DFT results

[GGA-PBEsol] polar Pca2₁ phase of HfO2 with 6.25 cat.% La and 6.25 cat.% Nb, (001) thin film under +2% biaxial strain, one quasirandom Hf28La2Nb2O64 supercell (remark: not checked against measurements): mean static dielectric constant at fixed strain = 28.2, static relative permittivity ε_r along the film normal at constant strain = 28.0, orientationally averaged ε_∞ = 5.24, ε_11^S (static, a = long axis) = 23.1, ε_b at fixed strain (static) = 33.6, static k value along the polar c axis at fixed strain = 28.0
[GGA-PBEsol] SrTiO3–SrSnO3 perovskite superlattice with (111) orientation, repeat unit of 1 + 1 cation layers, cell fully relaxed in P21/c, pseudocubic a, b, c from shortest to longest, fixed-cell monodomain response at 0 K (remark: the same calculation in r2SCAN+rVV10 missed its lab check; omits the quantum motion that keeps real SrTiO3 non-polar): average static dielectric constant = 31.4, out-of-plane static dielectric constant = 29.6, ε_a(0) = 31.2, b-axis static dielectric constant = 31.5, static ε_r along c = 31.5
[LDA] P42/nmc tetragonal Hf0.5Zr0.5O2, Be on 3.12% of cation sites, compensating O vacancies on 1.56% of O sites, coherent with the (111) plane of the polar phase at 0% biaxial strain, in its own most stable orientation, one SQS supercell (Zr16Hf15BeO63) (remark: the same calculation in r2SCAN+rVV10 missed its lab check): mean static dielectric constant at fixed strain = 40.2, out-of-plane static dielectric constant (constant strain, fourfold axis ~55° from the surface normal) = 36.2, smallest eigenvalue of the static ε_r tensor at zero strain change = 20.9, intermediate principal low-frequency dielectric constant at constant strain, ionic plus electronic = 43.0, maximum principal static dielectric constant, strain-clamped = 56.6
[LDA] P42/nmc tetragonal Hf0.5Zr0.5O2, Ca on 3.12% of cation sites, compensating O vacancies on 1.56% of O sites, coherent with the (001) plane of the polar phase at -1% biaxial strain, in its own most stable orientation, one SQS supercell (Zr16Hf15CaO63) (remark: the same calculation in r2SCAN+rVV10 missed its lab check): mean static dielectric constant at fixed strain = 41.5, clamped out-of-plane static dielectric constant with the c axis lying in the film plane = 53.8, smallest eigenvalue of the static ε_r tensor at zero strain change = 20.3, intermediate principal low-frequency dielectric constant at constant strain, ionic plus electronic = 49.8, maximum principal static dielectric constant, strain-clamped = 54.4
[GGA-PBEsol] Ti-doped monoclinic ZrO2 (P21/c) with 6.25% of cation sites substituted, stress-free, Zr30Ti2O64 SQS supercell, one configuration: mean static dielectric constant at fixed strain = 21.8, smallest eigenvalue of the static ε_r tensor at zero strain change = 17.4, intermediate principal low-frequency dielectric constant at constant strain, ionic plus electronic = 22.7, maximum principal static dielectric constant, strain-clamped = 25.2
[GGA-PBEsol] perovskite-phase SrTiO3 with La occupying 4 of the Sr sites and Ga occupying 4 of the Ti sites in 8 formula units, one SQS supercell relaxed to zero stress, P1 symmetry, a_pc ≤ b_pc ≤ c_pc, monodomain, fixed-strain response at T = 0 K (remark: the same calculation in r2SCAN+rVV10 missed its lab check; the cell is polar, so this may be a frozen ferroelectric's response; omits the quantum motion that keeps real SrTiO3 non-polar): average static dielectric constant = 65.1, ε_a(0) = 69.8, b-axis static dielectric constant = 58.1, static ε_r along c = 67.2
[r²SCAN+rVV10 with PBEsol's Born charges and ε∞] (001)-oriented TiO2/SnO2 superlattice in the rutile structure, 1 and 3 cation planes in turn, stress-free, space group Cmmm, the ideal rutile cell's axes a ≤ b, single domain at 0 K and fixed strain (remark: this method missed its lab check; undoped rutile TiO2 comes out much too soft): average static dielectric constant = 19.9, out-of-plane static dielectric constant = 18.7, ε_a(0) = 20.5, b-axis static dielectric constant = 20.5, static ε_r along c = 18.7
[r²SCAN+rVV10] P21/c monoclinic phase of Hf0.5Zr0.5O2 with Mn dopants at 9.38% of cation sites and charge-neutralizing O vacancies at 4.69% of sites, stress-free, Zr15Hf14Mn3O61 SQS supercell, one configuration: mean static dielectric constant at fixed strain = 17.9, smallest eigenvalue of the static ε_r tensor at zero strain change = 15.8, intermediate principal low-frequency dielectric constant at constant strain, ionic plus electronic = 18.7, maximum principal static dielectric constant, strain-clamped = 19.3
[r²SCAN] P21/c monoclinic phase of Hf0.5Zr0.5O2 with Mn dopants at 3.12% of cation sites and charge-neutralizing O vacancies at 1.56% of sites, stress-free, Zr16Hf15MnO63 SQS supercell, one configuration: mean static dielectric constant at fixed strain = 18.7, smallest eigenvalue of the static ε_r tensor at zero strain change = 15.7, intermediate principal low-frequency dielectric constant at constant strain, ionic plus electronic = 19.5, maximum principal static dielectric constant, strain-clamped = 20.9
[r²SCAN] polar Pca2₁ phase of ZrO2 with 3.12 cat.% Y and 3.12 cat.% Nb, stress-free, Zr30YNbO64 SQS supercell, one configuration: mean static dielectric constant at fixed strain = 26.4, ε_11^S (static, a = long axis) = 22.2, ε_b at fixed strain (static) = 28.6, static k value along the polar c axis at fixed strain = 28.3
[r²SCAN] Nb/N co-substituted tetragonal Hf0.5Zr0.5O2 of space group P42/nmc, with Nb on 12.5% of cation sites and N on 6.25% of anion sites, stress-free, Hf14Zr14Nb4O60N4 SQS supercell, one configuration (remark: the same calculation in r2SCAN+rVV10 missed its lab check; the tetragonal cell is distorted, and is tetragonal only on average): mean static dielectric constant at fixed strain = 56.7, smallest eigenvalue of the static ε_r tensor at zero strain change = 19.0, intermediate principal low-frequency dielectric constant at constant strain, ionic plus electronic = 68.3, maximum principal static dielectric constant, strain-clamped = 82.8
[r²SCAN+rVV10] tetragonal (P42/nmc) ZrO2 with Sc on 6.25% of the cation sites and compensating vacancies on 1.56% of the O sites, clamped to the polar phase's (111) plane at +3% biaxial strain, in its own lowest orientation, one quasi-random Zr30Sc2O63 cell (remark: this method missed its lab check; the tetragonal cell is distorted, and is tetragonal only on average): mean static dielectric constant at fixed strain = 32.6, out-of-plane static dielectric constant (constant strain, fourfold axis ~55° from the surface normal) = 23.9, smallest eigenvalue of the static ε_r tensor at zero strain change = 19.8, intermediate principal low-frequency dielectric constant at constant strain, ionic plus electronic = 27.6, maximum principal static dielectric constant, strain-clamped = 50.4
[GGA-PBEsol] tetragonal (P42/nmc) HfO2 with La on 6.25% of the cation sites, Si on 3.12% of the cation sites and compensating vacancies on 1.56% of the O sites, stress-free, one quasi-random Hf29La2SiO63 cell (remark: the same calculation in r2SCAN+rVV10 missed its lab check; the tetragonal cell is distorted, and is tetragonal only on average; the cell is held, and may deform if free; linear only in small fields; functionals disagree widely): mean static dielectric constant at fixed strain = 66.9, smallest eigenvalue of the static ε_r tensor at zero strain change = 23.6, intermediate principal low-frequency dielectric constant at constant strain, ionic plus electronic = 50.3, maximum principal static dielectric constant, strain-clamped = 126.9
[GGA-PBEsol] P42/nmc tetragonal Hf0.5Zr0.5O2, La on 12.5% of cation sites, compensating O vacancies on 3.12% of O sites, coherent with the (001) plane of the polar phase at 0% biaxial strain, in its own most stable orientation, one SQS supercell (Hf14Zr14La4O62) (remark: the same calculation in r2SCAN+rVV10 missed its lab check; the tetragonal cell is distorted, and is tetragonal only on average): mean static dielectric constant at fixed strain = 31.4, clamped out-of-plane static dielectric constant with the c axis lying in the film plane = 32.3, smallest eigenvalue of the static ε_r tensor at zero strain change = 28.8, intermediate principal low-frequency dielectric constant at constant strain, ionic plus electronic = 32.4, maximum principal static dielectric constant, strain-clamped = 32.9
[r²SCAN+rVV10] polar orthorhombic (Pca21) Hf0.5Zr0.5O2 with Si on 3.12% of the cation sites and uncompensated vacancies on 3.12% of the O sites, stress-free, one quasi-random Zr16Hf15SiO62 cell (remark: not checked against measurements): mean static dielectric constant at fixed strain = 23.5, orientationally averaged ε_∞ = 5.26, ε_11^S (static, a = long axis) = 20.6, ε_b at fixed strain (static) = 24.5, static k value along the polar c axis at fixed strain = 25.5
[r²SCAN] HfO2:Al,Y (P21/c monoclinic), Al on 6.25% and Y on 6.25% of cation sites, compensating vacancies on 3.12% of O sites, stress-free, Hf28Al2Y2O62 SQS supercell, one configuration: mean static dielectric constant at fixed strain = 17.2, smallest eigenvalue of the static ε_r tensor at zero strain change = 15.1, intermediate principal low-frequency dielectric constant at constant strain, ionic plus electronic = 17.8, maximum principal static dielectric constant, strain-clamped = 18.8
[LDA] RP-structured Sr3Ti2O7, (001) film at +2% biaxial strain, space group Cmc21, the ideal Ruddlesden-Popper cell's axes a ≤ b, single domain at 0 K and fixed strain (remark: the same calculation in r2SCAN+rVV10 missed its lab check; functionals give different space groups; the cell is polar, so this may be a frozen ferroelectric's response): average static dielectric constant = 103, out-of-plane static dielectric constant = 22.9, ε_a(0) = 143, b-axis static dielectric constant = 143, static ε_r along c = 22.9
[r²SCAN+rVV10] Ce-doped monoclinic ZrO2 (P21/c) with 6.25% of cation sites substituted, coherent with the (001) plane of the polar phase at -1% biaxial strain, in its own most stable orientation, one SQS supercell (Zr30Ce2O64) (remark: not checked against measurements): mean static dielectric constant at fixed strain = 20.1, static κ normal to the film at fixed strain, long axis out-of-plane, 2-fold axis in-plane = 17.1, orientationally averaged ε_∞ = 5.03, smallest eigenvalue of the static ε_r tensor at zero strain change = 16.8, intermediate principal low-frequency dielectric constant at constant strain, ionic plus electronic = 21.2, maximum principal static dielectric constant, strain-clamped = 22.3
[r²SCAN] polar orthorhombic (Pca21) HfO2 with Nb on 3.12% of the cation sites and N on 1.56% of the anion sites, stress-free, one quasi-random Hf31NbO63N cell: mean static dielectric constant at fixed strain = 22.3, ε_11^S (static, a = long axis) = 19.4, ε_b at fixed strain (static) = 24.4, static k value along the polar c axis at fixed strain = 23.1
[r²SCAN] ZrO2 in the polar orthorhombic Pca2_1 structure with Y replacing 12.5% and Ce replacing 6.25% of the cations, charge-balanced by vacancies on 3.12% of the O sites, stress-free, Zr26Y4Ce2O62 SQS supercell, one configuration (remark: the polar phase is strongly distorted): mean static dielectric constant at fixed strain = 29.1, ε_11^S (static, a = long axis) = 23.4, ε_b at fixed strain (static) = 28.5, static k value along the polar c axis at fixed strain = 35.3
[GGA-PBEsol] anatase TiO2 with 1 La for Ti and 1 Cl for O in 8 formula units, lowest arrangement found, stress-free, space group Cm, the ideal anatase cell's axes a ≤ b, single domain at 0 K and fixed strain (remark: the same calculation in r2SCAN+rVV10 missed its lab check; the anatase cell is partly reconstructed; its symmetry isn't settled): average static dielectric constant = 27.3, ε_a(0) = 35.3, b-axis static dielectric constant = 23.1, static ε_r along c = 23.3
[HSE] ZrO2:Gd,Ge (P21/c monoclinic), Gd on 12.5% and Ge on 6.25% of cation sites, compensating vacancies on 3.12% of O sites, stress-free, Zr26Gd4Ge2O62 SQS supercell, one configuration: mean static dielectric constant at fixed strain = 19.1, smallest eigenvalue of the static ε_r tensor at zero strain change = 16.7, intermediate principal low-frequency dielectric constant at constant strain, ionic plus electronic = 19.5, maximum principal static dielectric constant, strain-clamped = 21.1
[HSE] t-phase Hf0.5Zr0.5O2 (space group P42/nmc) with 12.5 cation% Ga and 12.5 cation% Ta, stress-free, Hf12Zr12Ga4Ta4O64 SQS supercell, one configuration (remark: the same calculation in r2SCAN+rVV10 missed its lab check; the tetragonal cell is distorted, and is tetragonal only on average; the cell is held, and may deform if free; linear only in small fields): mean static dielectric constant at fixed strain = 42.4, smallest eigenvalue of the static ε_r tensor at zero strain change = 18.0, intermediate principal low-frequency dielectric constant at constant strain, ionic plus electronic = 48.0, maximum principal static dielectric constant, strain-clamped = 61.3
[LDA] tetragonal (P42/nmc) ZrO2 with Be on 9.38% of the cation sites and compensating vacancies on 4.69% of the O sites, stress-free, one quasi-random Zr29Be3O61 cell (remark: the same calculation in r2SCAN+rVV10 missed its lab check; the tetragonal cell is distorted, and is tetragonal only on average): mean static dielectric constant at fixed strain = 25.4, smallest eigenvalue of the static ε_r tensor at zero strain change = 24.4, intermediate principal low-frequency dielectric constant at constant strain, ionic plus electronic = 25.1, maximum principal static dielectric constant, strain-clamped = 26.8